Crystal  Symmetry  System  Functional  Result
Mo2SSe3  P3m1  +1.2% uniaxial strain along [0001]  PBE+D3(BJ)  harmonic average of the effective mass of holes over crystal directions 1.262 mₑ; strain energy 0.367 meV/atom; uniaxial stress (tension positive) 0.716 GPa
c-HfO<sub>2</sub>  -  -  r2SCAN meta-GGA  harmonic average of the effective mass of holes over crystal directions 0.711 mₑ